{"compound": "hydroxylated (0001) surface of hexagonal La2O3 with 10.0 OH groups per square nanometer", "system": "band of the O-H stretch of hydrogen-bonded OH bonded to three La (one mode per cell) at the reacting site after the step O-H* + MoO2Cl2 → O-MoO2Cl* + HCl, 1.2 nm² cell", "method": "r²SCAN+rVV10", "remark": "such values missed their lab check in r2SCAN+rVV10; one of several forms of this termination; the product may have lower forms", "harmonic frequency [cm⁻¹]": 3743, "harmonic freq. (deuterated, H → D) [cm⁻¹]": 2725}
{"compound": "amorphous mixed oxide of indium, gallium and zinc in the atomic proportions 1:1:4", "system": "Zn atom (with a share of the trapped electrons; neighbours O at 1.97, 2.05 and 2.07 Å; nearest metal Zn at 2.50 Å; 1.58 Å from the defect) at an O vacancy with one H 2.9 Å away (charge -1; as H on metal; the missing O was bonded to 4 Zn; the metals nearest to the vacant site are Zn at 1.1 Å, Zn at 1.6 Å, Zn at 2.2 Å, Zn at 3.2 Å and Zn at 3.3 Å)", "method": "r²SCAN", "remark": "not checked against measurements; a learned potential made the glass; metals trap two of the electrons, and in HSE06 such forms are almost never as stable as charge +1; includes a lasting rearrangement of the glass; without the cell's charged background, about 0.2 eV higher per unit of positive charge; with the core hole its sign may differ", "initial-state Zn 1s core-level binding energy shift relative to the Zn average in the defect-free film [eV]": 0.59, "ΔE_B(Zn 1s, initial state) with respect to the same site in the defect-free cell [eV]": 0.80}
{"compound": "reaction SiCH3* → CH3* + Si* on Mo/Si-terminated tetragonal MoSi2(110)", "method": "r²SCAN+rVV10//rev-vdW-DF2", "remark": "the same calculation in rev-vdW-DF2 missed its lab check", "energy barrier for the surface reaction from the adsorbed initial state [eV]": 1.22}
{"compound": "an extra Bi atom in amorphous Hf41Si11N48", "system": "relaxed from the largest voids, mean over sites", "method": "r²SCAN", "remark": "not checked against measurements; a learned potential made the glass", "solution energy relative to bulk Bi [eV]": 1.98}
{"compound": "SiH2I2 adsorbed on Ru/Si-terminated CsCl-type RuSi(110) precovered with 2.1 tmm per nm²", "system": "0.97 nm² cell, tmm: trimethylenemethane", "method": "r²SCAN+rVV10//rev-vdW-DF2", "remark": "the same calculation in rev-vdW-DF2 missed its lab check on clean surfaces; the surface itself rearranges; the layer rearranges into a higher form than its reference, and a lower one may exist; it may split as it lands", "surface binding energy of the adsorbate, E_b (negative if bound) [eV]": -1.47, "change in adsorption energy relative to the clean surface (positive = weaker binding) [eV]": 0.61}
{"compound": "hydroxylated (001) surface of anatase TiO2 with 4.7 terminal OH groups per nm²", "system": "In atom (bonded to 3 C, and to O of the surface) of intact adsorbed InMe3, coverage 0.78 per nm²", "method": "r²SCAN on r²SCAN+rVV10 geometries", "remark": "the real surface's full reconstruction is left out", "Bader charge on In in the ground state [e]": 1.28, "In Bader charge (core-hole state, incl. hole charge) [e]": 1.67, "adsorbate's uptake of Bader electrons in response to core ionisation (overstates the charge transfer)": 0.12}
{"compound": "zinc-blende gallium(III) phosphide", "space_group": "F-43m", "system": "Ga monovacancy next to interstitial H, charge -1, spin 1/2, about Cs symmetry, nucleus: P with 4 Ga at 2.36 to 2.38 Å, 3.82 Å from the atom with the most spin, mean of 2 alike", "method": "PBEsol on HSE06 geometries", "remark": "the isotropic part lacks core polarization; in a test radical the isotropic part was over 25% off the all-electron value", "isotropic hfcc a(³¹P) [MHz]": 34.9, "b(³¹P) (A∥ = a + 2b) [MHz]": 17.0}
{"compound": "gadolinium-doped HfO2, monoclinic P21/c polymorph, 12.5% cation-site substitution, 3.12% of O sites vacant as compensation", "system": "clamped to the polar phase's (001) plane at -2% biaxial strain, in its own lowest orientation, one quasi-random Hf28Gd4O62 cell", "method": "HSE06 on r²SCAN+rVV10 geometries", "remark": "not checked against measurements", "energy relative to the polar o-phase (Pca2_1) film [meV per formula unit]": -20.6}